Compound, Space group, Case, Theory, Workfunction [eV]
FeAl₆Si₂, P6̄2m, "(101̄0) surface plane, 11.5 Å film", r2SCAN, 3.86